| Crystal | Symmetry | Case | Theory | Result |
|---|---|---|---|---|
| HfMn4Sc5 | No. 123 | - | r²SCAN | density of states within about 0.2 eV of the Fermi energy 1.174 states/eV per atom; DOS spin polarization near EF -30.06 %; Hill shear modulus 36.17 GPa; Young's modulus (Voigt–Reuss–Hill average) 91.49 GPa; stiffness matrix element C11 101.3 GPa; stiffness matrix element C12 42.36 GPa |
| Cu5Ir | No. 123 | - | LDA | density of states within about 0.2 eV of the Fermi energy 0.642 states/eV per atom |
| hexagonal Si2V | - | -2% uniaxial strain along [0001] | LDA | density of states within about 0.2 eV of the Fermi energy 0.547 states/eV per atom |
| Al2Fe3Si | No. 164 | - | LDA | density of states within about 0.2 eV of the Fermi energy 0.898 states/eV per atom; DOS spin polarization near EF -37.95 %; highest spin magnetic moment among all atomic sites 0.390 μB |